First-principles data

With SevenNet-0 (machine-learned potential), we obtain for CoAgSi4 (R-3m) (remark: doubtful: it relaxed to a cell whose proportions differ from the given one's by over 8%) an elastic constant C11 of 126.3 GPa, an elastic constant C12 of 96.57 GPa, an elastic constant C13 of 63.59 GPa, an elastic constant C33 of 84.29 GPa and an elastic constant C44 of -7.42 GPa.
With MACE-MPA-0 (machine-learned potential), we obtain for Co2PBr (P-6m2) an elastic constant C11 of 112.2 GPa, an elastic constant C12 of 43.41 GPa, an elastic constant C13 of 33.75 GPa, an elastic constant C33 of 89.09 GPa and an elastic constant C44 of -12.80 GPa.
Calculations on CoCu intermetallic (P-6m2) with DFT (PBEsol) yield an elastic constant C11 of 344.0 GPa, an elastic constant C12 of 188.5 GPa, an elastic constant C13 of 109.9 GPa, an elastic constant C33 of 350.5 GPa and an elastic constant C44 of 55.14 GPa.
Experimentally, Ni (fcc, Fm-3m) has an ordered moment of 0.6 μB (for Ni, 0 K, neutron diffraction). Calculations on body-centered cubic Ni with DFT (PBEsol) yield an elastic constant C11 of 167.6 GPa, an elastic constant C12 of 246.0 GPa, an elastic constant C44 of 172.3 GPa and a largest spin moment on one atom of 0.541 μB.